Computed values

Crystal  Case  Functional  Remark  Result
polar orthorhombic (Pca21) ZrO2 with Tb on 6.25% of the cation sites and compensating vacancies on 1.56% of the O sites  stress-free, one quasi-random Zr30Tb2O63 cell, uniform polarization reversal through the tetragonal structure  DFT (PBEsol)  the same calculation in r2SCAN+rVV10 missed its lab check; real films switch at far lower fields  intrinsic coercive field from the path's steepest slope (forward) 7.0 MV/cm; intrinsic coercive field from the path's steepest slope (backward) 5.5 MV/cm
bare Ge(100), with buckled dimers (p(2×2))  reaction Ta(NMe2)5 → Ta(NMe2)4* + NMe2* (dissociative adsorption), 1.28 nm² supercell  r²SCAN+rVV10  -  Ta-Ge distance at the transition state (a bond that the reaction forms) 3.06 Å; N-Ge distance at the transition state (a bond that the reaction forms) 3.02 Å; Ta-N distance at the transition state (a bond that the reaction breaks) 2.17 Å; lower bound on the transition state's imaginary frequency 80 cm-1
Ga$_{2}$O$_{3}$ in the amorphous phase  O atom (bonded to 3 Ga; 3.07 Å from the defect) at an O vacancy holding one H (charge +1; as H on metal; the missing O was bonded to 3 Ga; nearest metals Ga at 1.9 Å, Ga at 1.9 Å, Ga at 2.2 Å, Ga at 3.2 Å and Ga at 3.4 Å)  LAK on r²SCAN geometries  such values missed their lab check; a learned potential made the glass  quadrupole coupling C_Q of ¹⁷O 4.64 MHz
reaction Ir(cyclo[CCH2CH2CHCHCH2CH2CH])(Cp)* → Ir(Cp)* + cyclo[CCH2CH2CHCHCH2CH2CH]* on Ir(100)  -  harmonic transition-state theory on optB88-vdW//rev-vdW-DF2  the same calculation in rev-vdW-DF2 missed its lab check on barriers; an adsorbate's ring lies on the surface, and has nearly left its metal; the saddle is mainly another motion than the bond's breaking; further bonds break past the saddle  log10 of the forward rate constant in s⁻¹ (200 °C) 4.7; log10 of the forward rate constant in s⁻¹ (300 °C) 6.3; log10 of the forward rate constant in s⁻¹ (400 °C) 7.5
biaxially strained H-covered Si(001)-(2×1), ε = −3.0%  neutral Te atom on Si's site, 2.22 nm² supercell  HSE06-D3(BJ)//r²SCAN+rVV10  r2SCAN+rVV10 missed its lab check; its electronic state is in doubt  segregation energy from the ninth atomic layer to the top atomic layer, with that site's H gone to the gas as ½ H2 (negative if favourable) -1.66 eV
solution-phase reaction SiF(OH)$_{2}$(CH$_{3}$) + NH$_{2}$OH → CH$_{4}$ + SiF(OH)$_{2}$(ONH$_{2}$) (solvent: water)  un-ionized molecules at 1 M in pure water, without explicit solvation  LC-ωPBE-D3(BJ)/SMD//B3LYP-D4  checked against only a few measurements  Gibbs energy of reaction at 25 °C -71.4 kJ/mol
zircon-type ZrSiO$_{4}$  substitutional F on the O site neighboring the O vacancy (FO–VO), charge 0, spin 1/2, about Cs symmetry, nucleus: Zr with 7 O at 2.08 to 2.29 Å and 1 F at 2.09 Å, 4.37 Å from the atom with the most spin  DD-PBE0 on HSE06 geometries  this charge is never the stable one  net spin on the atom (in its Voronoi cell) 0.006 electrons
Ru(0001)-(1×1)-H with H in all fcc hollows  C atom (in a molecule with no bond to the surface; bonded to 2 H, N and C; one of 2 alike) of intact adsorbed trimethyl(pyrrolidino)silane, surface coverage 0.99 nm⁻²  r²SCAN on r²SCAN+rVV10 geometries  the hole is probably overscreened in this small cell  Bader charge of C (with the core hole, counting its charge) -0.73 e; adsorbate's gain of Bader electrons with the core hole (which overstates the charge transfer) 0.25